DFT results

LAK on r2SCAN geometries gives ZnSe (F-43m) at a substitutional In doping level of 6.9×10²⁰ cm⁻³ (Zn-site dopant fraction x = 3.12%) (periodic dopants in the neutral charge state, lattice vectors of the r2SCAN-relaxed undoped host, spin-orbit effects omitted) (remark: not checked against measurements; its carriers are neither clearly free nor bound) a shift of the valence band edge on doping (aligned at the host's cores) of -0.004 eV, a spectral weight kept by the valence band edge of 99 %, a share of the valence band edge on In of 0.4 % and a spin splitting of the valence band edge (minority minus majority) of 0.012 eV.
TASK on r2SCAN geometries gives MgZnO2 (Pmc21) with Sb on 6.25% of the Zn sites (1.3×10²¹ cm⁻³) (ordered alloy, periodic array of neutral dopants, at the undoped r2SCAN lattice, site symmetry m, no spin-orbit coupling) (remark: not checked against measurements; another form is close in energy, and other methods may prefer it; dopant states pin the Fermi level, so the carrier count is an estimate) a shift of the valence band edge on doping (aligned at the host's cores) of -0.015 eV, a spectral weight kept by the valence band edge of 82 %, a share of the valence band edge on Sb of 0.0 %, a shift of the conduction band edge on doping (aligned at the host's cores) of 0.227 eV, a spectral weight kept by the conduction band edge of 81 % and a share of the conduction band edge on Sb of 6.4 %.
LAK on r2SCAN geometries gives GaAs (F-43m) with Al on 3.12% of the Ga sites (6.9×10²⁰ cm⁻³) (periodic array of neutral dopants, at the undoped r2SCAN lattice, no spin-orbit coupling) (remark: not checked against measurements) a shift of the valence band edge on doping (aligned at the host's cores) of -0.015 eV, a spectral weight kept by the valence band edge of 100 %, a share of the valence band edge on Al of 0.4 %, a shift of the conduction band edge on doping (aligned at the host's cores) of 0.026 eV, a spectral weight kept by the conduction band edge of 97 % and a share of the conduction band edge on Al of 0.4 %.
HSE06 on r2SCAN geometries gives heavily Be-doped GaAlAs₂ (P-4m2) with 6.25% substitution on the Ga sublattice (6.8×10²⁰ cm⁻³) (atomically ordered alloy, neutral dopants on a regular lattice, r2SCAN cell of the dopant-free crystal, SOC off) (remark: not checked against measurements) a shift of the valence band edge on doping (aligned at the host's cores) of 0.085 eV, a spectral weight kept by the valence band edge of 99 %, a share of the valence band edge on Be of 0.7 %, a shift of the conduction band edge on doping (aligned at the host's cores) of 0.081 eV, a spectral weight kept by the conduction band edge of 95 % and a share of the conduction band edge on Be of 0.6 %.